Simulation summary

InGaZnO4 (amorphous, low density, 4.75 g/cm³), Ga atom (bonded to 4 O; 3.14 Å from the defect) at interstitial H (charge -1; as H on metal; nearest metals In at 1.8 Å, Ga at 2.7 Å, Zn at 2.8 Å, Ga at 3.1 Å and In at 3.3 Å) by LAK on r²SCAN geometries (remark: such values missed their lab check; a learned potential made the glass; usually not the lowest form at this charge) → ⁷¹Ga QCC (C_Q) -10.7 MHz